Simulation summary

Task: estimate the PBEsol result for tetragonal VWO₄ (I4̄m2, tetragonal).
Answer: bulk elastic modulus 211 GPa